Computed values

## monoclinic HfO2, W on the Hf site paired with H at an interstitial site, charge +1, spin 1, about C1 symmetry, nucleus: O with 1 W at 2.01 Å and 2 Hf at 2.07 to 2.16 Å, 2.01 Å from the atom with the most spin
DFT-HSE06 results
smallest-magnitude principal value of the ¹⁷O hyperfine tensor: 0.46 MHz
intermediate-magnitude principal value of the ¹⁷O hyperfine tensor: 4.18 MHz
¹⁷O A-tensor eigenvalue of largest magnitude: -6.25 MHz
core spin-polarisation contribution to A_iso(¹⁷O): 2.06 MHz

## ZB GaAs, Be on the Ga site paired with the As vacancy, net spin 1 μB at charge -1 and 0 μB at charge -2
DD-r2SCAN results
remark: one charge is never the lowest (negative U); the pair isn't bound at some charges; one vibration describes it poorly; such barriers missed their lab check, and real ones can be far lower
classical e⁻ capture barrier (CCD curve crossing, q_initial = -1): 0.06 eV
Marcus barrier for conduction-band electron capture by the -1 charge state: 0.02 eV

## Nb_Hf in the TiN(001)/a-HfO2/TiN(001) stack with 5.2 excess O per nm², 2.6 Å from the electrode's outer plane at interface 1, at a site bonded to 1 N + 7 O, 8.6×10¹³ per cm²
DFT-HSE06 results
remark: one site in one model; a hybrid's energy for a metal is a doubtful reference; not checked against measurements
formation energy at the electrode's Fermi level (against bcc Nb and hcp Hf): 2.69 eV

## O3 adsorbed on Ru(10-15) precovered with 1.2 dmpd per nm², 1.69 nm² cell, dmpd: 2,4-dimethylpentadienyl
rev-vdW-DF2 results
remark: this method missed its lab check on clean surfaces; an adsorbed state may be short-lived; it may split as it lands
binding energy to the surface (negative if bound): -4.08 eV

## α-Al2O3 in R-3c, C on Al's site next to Y on Al's site, charge +2, spin 1/2, about C1 symmetry, nucleus: O with 3 Al at 1.82 to 2.01 Å, with the most spin
r2SCAN on HSE06 geometries results
remark: in a test radical the isotropic part was over 25% off the all-electron value
a_iso(¹⁷O): -72.7 MHz
A_dip(¹⁷O) (A∥ = A_iso + 2A_dip): -91.8 MHz

## amorphous In-Zn mixed oxide with a molar In-to-Zn ratio of 1:5, O atom (bonded to 1 In and 3 Zn; 2.80 Å from the defect) at an O vacancy (charge +2; the missing O was bonded to 3 In and 1 Zn; nearest metals In at 2.3 Å, In at 2.4 Å, In at 2.7 Å, Zn at 2.8 Å and Zn at 3.2 Å)
DFT-r2SCAN results
remark: not checked against measurements; a learned potential made the glass; without the cell's charged background, about 0.2 eV higher per unit of positive charge; with the core hole its sign may differ
initial-state chemical shift of the O 1s binding energy from its mean in the defect-free film: 0.41 eV
initial-state oxygen 1s core-electron binding energy minus that of the same atom without the defect: 0.28 eV

## amorphous Ga-Zn mixed oxide with a molar Ga-to-Zn ratio of 1:1, Zn atom (bonded to 5 O; to 6 O without the defect; 3.69 Å from the defect) at an O vacancy holding two H (charge +2; as one H on metal and a hydroxyl; the missing O was bonded to 2 Ga and 1 Zn; nearest metals Ga at 1.7 Å, Ga at 1.9 Å, Zn at 2.3 Å, Zn at 2.7 Å and Ga at 3.4 Å)
DFT-r2SCAN results
remark: not checked against measurements; a learned potential made the glass; without the cell's charged background, about 0.2 eV higher per unit of positive charge; with the core hole its sign may differ
initial-state chemical shift of the Zn 1s binding energy from its mean in the defect-free film: -0.18 eV
initial-state zinc 1s core-electron binding energy minus that of the same atom without the defect: 0.45 eV

## Si-site S at the symmetric tilt grain boundary with (114) boundary plane and [1-10] tilt axis in C11b MoSi2, one solute atom per 0.81 nm²
DFT-PBEsol results
remark: not checked against measurements; the fracture surfaces are metastable
Rice-Wang embrittlement energy per solute atom, signed negative for embrittlers and positive for cohesion enhancers, solute not redistributed after cleavage: -1.50 eV

## Si0.5Ge0.5(100)-(2×1) bearing one H on each dimer atom, following adsorption of 3.3 HCl per square nanometre, removal of one surface atom as GeCl4(g), 1.23 nm² cell
HSE06//r2SCAN+rVV10 results
remark: not checked against measurements; a rebuilt layer, which a real surface needn't reach; an upper bound; one random arrangement of the alloy
energy cost of removal at the easiest site found, with any ligands abstracted from the surface: 3.61 eV

## clean GaN(10-10) surface, F atom (in C5HF6O2; bonded to C; F-C 1.31 Å; one of 2 alike) of reacted hexafluoroacetylacetone (enol) (split into C5HF6O2 (on Ga and N) and H (on N)), coverage 1.01 per nm²
r2SCAN on r2SCAN+rVV10 geometries results
remark: other products may be lower
F Bader charge (ground state): -0.65 e
Bader charge on core-ionised F, counting the hole's positive charge: 0.07 e
increase in the adsorbate's Bader electron population with the core hole (an overestimate of the charge transfer): 0.18
range of initial-state F 1s core-level shifts among like atoms (max − min): 0.16 eV

## amorphous Ga-Zn mixed oxide with a molar Ga-to-Zn ratio of 1:5, Ga atom (with a share of the trapped electrons; neighbours O at 1.91, 1.97 and 1.97 Å; nearest metal Zn at 2.44 Å; 1.59 Å from the defect) at an O vacancy (charge 0; the missing O was bonded to 1 Ga and 3 Zn; nearest metals Ga at 1.6 Å, Zn at 1.7 Å, Zn at 2.6 Å, Zn at 2.8 Å and Ga at 3.2 Å)
DFT-r2SCAN results
remark: such values missed their lab check; a learned potential made the glass
nuclear quadrupole coupling constant C_Q of ⁷¹Ga: -27.5 MHz
EFG asymmetry parameter η: 0.67

## cubic diamond (C), substitutional Mg paired with substitutional Sn, charge -1, spin 1/2, about C1 symmetry, nucleus: C with 4 C at 1.51 to 1.55 Å, 2.26 Å from the atom with the most spin
r2SCAN on HSE06 geometries results
remark: in a test radical the isotropic part was over 25% off the all-electron value
¹³C Fermi contact term a: 32.2 MHz
axial component b of the carbon-13 hyperfine tensor (A∥ = a + 2b): 1.90 MHz

## amorphous In-Ga-Zn oxide (In:Ga:Zn = 2:3:1), O atom (bonded to 2 In and 1 Ga; 2.99 Å from the defect) at an O vacancy (charge +2; the missing O was bonded to 1 In, 1 Ga and 1 Zn; nearest metals Zn at 1.7 Å, Ga at 1.9 Å, In at 2.3 Å, Ga at 3.5 Å and Ga at 3.8 Å)
DFT-r2SCAN results
remark: not checked against measurements; a learned potential made the glass; without the cell's charged background, about 0.2 eV higher per unit of positive charge; with the core hole its sign may differ
initial-state chemical shift of the O 1s binding energy from its mean in the defect-free film: 0.19 eV
initial-state oxygen 1s core-electron binding energy minus that of the same atom without the defect: 0.20 eV

## the reaction CH2CH* → C2H2* + H* on Al/Cu-terminated η2-CuAl(001) (axes b < c < a)
harmonic transition-state theory on RPBE//rev-vdW-DF2 results
log10 of the forward rate constant in s⁻¹ at 200 °C: 4.0
log10 of the forward rate constant in s⁻¹ at 300 °C: 5.7
log10 of the forward rate constant in s⁻¹ at 400 °C: 6.9
log10 of the reverse rate coefficient in s⁻¹ per surface site at 300 °C, for unit coverages of the reacting species: 5.7

## Si dangling bond (backed by two C and one O) with added H near the interface of SiO2 on 3C-SiC(001), 0.8 Å into the 3C-SiC from interface 2
HISS results
remark: one site in one model; shallow levels aren't counted; a lower structure may be missing
stable charge across the gap of 3C-SiC: 0.00 e

## silver replacing one titanium atom 1.0 Å below the silicon-terminated (021) face of C49-TiSi2, axes a < c < b, Ag relaxes off the site
r2SCAN+rVV10 on rescaled rev-vdW-DF2 geometries results
remark: the same calculation in rev-vdW-DF2 missed its lab check on pure metals; the real surface would probably be partly covered by its own adatoms
ΔE_sub (Ag from Ag(s), Ti to Ti(s)): 2.78 eV
impurity segregation energy, E(this site) − E(same site type 4.5 Å deep): -1.70 eV

## gaseous SnH2(PH3), name: dihydrido(phosphine)tin
binary-encounter-Bethe (BEB) theory on G0W0 levels//ωB97X-D3(BJ) results
remark: not checked against measurements
total electron impact ionisation cross-section at 50 eV: 11.3 Å²
total electron impact ionisation cross-section at 70 eV: 10.9 Å²
total electron impact ionisation cross-section at 100 eV: 9.85 Å²
total electron impact ionisation cross-section at 200 eV: 7.01 Å²
total electron impact ionisation cross-section at 500 eV: 3.79 Å²
total electron impact ionisation cross-section at 1000 eV: 2.22 Å²

## amorphous In-Zn mixed oxide with a molar In-to-Zn ratio of 1:2, O atom (bonded to 1 In and 3 Zn at 1.94 to 2.11 Å), defect-free, quenched sample 6
HSE06 on r2SCAN geometries results
remark: such values missed their lab check; a learned potential made the glass
NQCC C_Q for ¹⁷O: 1.68 MHz

## SiBr4* → SiBr3* + Br* on Si-terminated Mo3Si(110) with 11.8 Si/nm² preadsorbed, 1.35 nm² cell
RPBE//rev-vdW-DF2 results
remark: the saddle is mainly another motion than the bond's breaking; it binds differently on the clean surface; the clean surface's value is doubtful
TS energy shift, covered minus clean surface, gas-referenced: 0.15 eV

## Si in No. 227, substitutional Mn on the Si site at a perfect screw dislocation, Burgers vector 1/2⟨110⟩, line along ⟨110⟩, core structure: glide set, reconstructed with a double period, one defect per 15.4 Å of line
DFT-r2SCAN results
remark: this method missed its lab check
dislocation binding energy for a Fermi level 0.21 eV above the valence band maximum, positive if attractive: 1.38 eV
dislocation binding energy for a Fermi level 0.57 eV above the valence band maximum, positive if attractive: 1.32 eV

## monoclinic ZrO2 in P21/c, Pt on Zr's site, charge +1, spin 1/2, about C1 symmetry, nucleus: Zr with 7 O at 2.03 to 2.38 Å, 2.38 Å from the atom with the most spin
r2SCAN on HSE06 geometries results
remark: hardly checked against measurements for such a metal; the isotropic part is numerically unsure by about 3 MHz; the isotropic part lacks core polarization; in a test radical the isotropic part was over 25% off the all-electron value
isotropic hyperfine parameter a for zirconium-91: 4.95 MHz

## lanthanum-doped wurtzite Zn0.67Mg0.33O (4.17% of the cation sites) with 2.08% compensating cation vacancies, stress-free, one quasi-random Zn29Mg16La2O48 cell, single domain
r2SCAN+rVV10 results
remark: not checked against measurements
elastic stiffness constant C11: 171 GPa
elastic stiffness constant C12: 100 GPa
elastic stiffness constant C13: 93 GPa
elastic stiffness constant C33: 165 GPa
elastic stiffness constant C44: 38 GPa

## glassy Ga2O3, O atom (bonded to 3 Ga at 1.82 to 2.19 Å), defect-free, quenched sample 6
HSE06 on r2SCAN geometries results
remark: such values missed their lab check; a learned potential made the glass; the sign means little, as η is near 1
NQCC C_Q for ¹⁷O: 4.84 MHz

## InAlP2 in P-4m2, Ti on In's site
DFT-HSE06 results
remark: this method missed its lab check
most positive stable charge state: 1 e
lower end of the stable charge-state range: -1 e

## bare Pt(111), ordered monolayer of the phosphonic acid C11H25O4P (R-PO(OH)2 → RPO3H* + ½ H2, R = 11-hydroxyundecyl), 3.75 molecules per nm², 1 per cell
BEEF-vdW on rev-vdW-DF2 geometries results
remark: this kind of calculation missed its lab check; such changes were mostly too negative
change in work function after coating (Δφ): -1.16 eV

## Ni(cyclo[CCHCHCHCH])(CH2CHCH2) adsorbed on Ni/Si-terminated NiSi(010) (axes b < a < c)
rev-vdW-DF2 results
remark: an adsorbate's ring lies on the surface, and has nearly left its metal
net adsorbate charge (Bader partitioning of the electron density): -1.78 e
work function shift on adsorption at 1 adsorbate per 1.16 nm²: -0.74 eV
upper end of the adsorbate's harmonic vibrational spectrum: 3112 cm-1

## the aqueous cleavage of the Ge-Ge bond of Ge(GeH3)3-GeH3 (a cluster model of germanium) by HF with H3O⁺, 3 further explicit waters, etchant at 1 mol/L, its parts already together, an alternative to the lowest path found, direct path with no adduct
LC-ωPBE-D3(BJ)/SMD//B3LYP-D4 results
remark: this method missed its lab check; ωB97M-V's barriers for Ge and SiGe are far above those from measured etch rates
largest free energy barrier at 25 °C measured from the reactants or any preceding minimum: 185.8 kJ mol⁻¹

## Cu(hfac)(cod) adsorbed on Al-terminated θ-CuAl2(001) precovered with 1.6 hfac per nm², 1.83 nm² cell, cod: 1,5-cyclooctadiene, hfac: hexafluoroacetylacetonate
rev-vdW-DF2 results
remark: the surface itself rearranges; the layer rearranges into a higher form than its reference, and a lower one may exist; an adsorbed state may be short-lived; it may split as it lands
nearest-neighbour Cu_ads–Al_surf distance: 2.44 Å
nearest-neighbour O_ads–Al_surf distance: 1.82 Å
nearest-neighbour C_ads–Al_surf distance: 2.17 Å
longest Cu-C bond length in the adsorbate: 2.31 Å
max. C-C bond length (adsorbate): 1.54 Å
longest O-C bond length in the adsorbate: 1.42 Å

## an extra C atom in amorphous Ta50C25N25, in one cell, at the most stable site, with nearby atoms C 1.46, Ta 2.14, Ta 2.28, Ta 2.39, Ta 2.46, Ta 2.47, Ta 2.68 Å away
DFT-r2SCAN results
remark: a learned potential made the glass
ω_min of the three C vibrational modes in the frozen-host approximation: 412 cm-1
second-highest of the three vibrational frequencies of C in the frozen host: 508 cm-1
C vib. freq. (highest of 3, fixed host): 873 cm-1

## missing Al atom near the interface of an Al2O3 film on Al0.25Ga0.75N(0001), 3.4 Å into the Al0.25Ga0.75N from interface 1, the Ga face, (0001), of Al0.25Ga0.75N against Al2O3, at a site bonded to 4 N
DFT-HSE06 results
remark: one site in one model; this method missed its lab check
thermodynamic charge-state transition energy (0/-1) from the valence band top of Al0.25Ga0.75N: 1.39 eV
trap level (0/-1) below EC of Al0.25Ga0.75N: 2.33 eV
trap energy ET − EV for the 0/-1 transition, with respect to the a-Al2O3 valence band: 1.60 eV
E_CBM(a-Al2O3) − ε(0/-1): 3.84 eV
thermodynamic charge-state transition energy (-1/-2) from the valence band top of Al0.25Ga0.75N: 1.87 eV
trap level (-1/-2) below EC of Al0.25Ga0.75N: 1.84 eV

## amorphous In-Ga-Zn-O (In:Ga:Zn = 3:2:1), Zn atom (with a share of the trapped electrons; neighbours O at 2.02, 2.06 and 2.10 Å; nearest metal Ga at 2.71 Å; 1.48 Å from the defect) at an O vacancy (charge 0; the missing O was bonded to 2 In, 1 Ga and 1 Zn; nearest metals Zn at 1.5 Å, Ga at 1.7 Å, In at 2.2 Å, In at 2.7 Å and In at 3.2 Å)
HSE06 on r2SCAN geometries results
remark: such values missed their lab check; a learned potential made the glass
⁶⁷Zn quadrupolar coupling constant C_Q: 11.5 MHz
EFG asymmetry parameter η: 0.54

## bixbyite In2O3, Mo on the In site paired with the In vacancy, on the In site with 6 O neighbours at a mean 2.18 Å and the In site with 6 O neighbours at a mean 2.19 Å, net spin 1 μB at charge +1 and 0 μB at charge 0
DFT-HSE06 results
remark: one charge is never the lowest (negative U)
generalised configuration coordinate offset ΔQ between the +1 and 0 charge states: 2.94 amu^½ Å
largest atomic displacement between the +1 and 0 charge states: 0.17 Å